Calculated properties

## orthorhombic Pd5Si (palladium silicide) (space group Cmcm, No. 63), neutral missing palladium atom (v(Pd)) (next to 12 Pd), 36-atom cell
r2SCAN+D3(BJ) results
density of states N(E) averaged over approximately EF ± 0.4 eV: 0.629 states/eV per atom

## orthorhombic intermetallic BaIrPdIn2 (space group Cmme, No. 67)
SCAN+rVV10 results
density of states N(E) averaged over approximately EF ± 0.4 eV: 0.530 states/eV per atom

## Cr2GaC MAX phase, lead at the gallium position (Pb(Ga)), 1 in 8
r2SCAN+rVV10 results
density of states N(E) averaged over approximately EF ± 0.4 eV: 0.705 states/eV per atom
electron spin polarization in an energy window around EF: 55.13 %
total spin moment per cell: 31.66 μB
maximum atom-resolved spin moment: 2.119 μB

## ScTiPd6 (space group P4/mmm)
r2SCAN results
density of states N(E) averaged over approximately EF ± 0.4 eV: 0.503 states/eV per atom

## Hf2TlC MAX phase, sulfur at the carbon position (S(C)), 25% S
LDA results
density of states N(E) averaged over approximately EF ± 0.4 eV: 0.380 states/eV per atom

## La4IrPdTe2 (space group P2/m), neutral Te vacancy (site 1 of 2), 32-atom cell
PBEsol results
density of states N(E) averaged over approximately EF ± 0.4 eV: 0.652 states/eV per atom

## monoclinic Sn5Ge7 (tin germanide) (space group P2, No. 3)
r2SCAN results
density of states N(E) averaged over approximately EF ± 0.4 eV: 0.061 states/eV per atom

## monoclinic ordered Sn0.1875Ge0.4375Si0.375 (space group Cm, No. 8), phosphorus at the germanium position (P(Ge)) (site 2 of 7), 1 in 14
r2SCAN results
remark: doubtful
density of states N(E) averaged over approximately EF ± 0.4 eV: 0.154 states/eV per atom

## rhombohedral intermetallic Ti2Ni3Cu3 (space group R32, No. 155), neutral nickel-on-copper antisite (Ni(Cu)), 32-atom cell
LDA results
density of states N(E) averaged over approximately EF ± 0.4 eV: 0.513 states/eV per atom

## orthorhombic intermetallic ScAg5 (space group Amm2, No. 38)
BLYP results
density of states N(E) averaged over approximately EF ± 0.4 eV: 0.542 states/eV per atom

## rhombohedral TaNb5C3 (tantalum niobium carbide) (space group R3, No. 146)
HSE06 results
density of states N(E) averaged over approximately EF ± 0.4 eV: 0.259 states/eV per atom

## tetragonal intermetallic Ta2Ru3 (space group I4/mmm, No. 139), neutral missing ruthenium atom (v(Ru)) (next to 6 Ru and 8 Ta), 25-atom cell
r2SCAN results
density of states N(E) averaged over approximately EF ± 0.4 eV: 0.572 states/eV per atom

## Ca3RhZn3 (space group P-1), Al substituting for Zn (3-fold site), 1 in 12
rev-vdW-DF2 results
density of states N(E) averaged over approximately EF ± 0.4 eV: 0.617 states/eV per atom

## orthorhombic intermetallic Ti17Sn (space group Cmme, No. 67), far pair
r2SCAN results
density of states N(E) averaged over approximately EF ± 0.4 eV: 1.027 states/eV per atom
E(pair) − E(isolated defects): 0.082 eV

## Mo3VS4Se4 (space group Imm2), Fe substituting for Mo (next to 4 S and 2 Se), 1 in 6
r2SCAN results
density of states N(E) averaged over approximately EF ± 0.4 eV: 0.125 states/eV per atom

## YScPd (space group P31m)
r2SCAN+SOC results
density of states N(E) averaged over approximately EF ± 0.4 eV: 1.004 states/eV per atom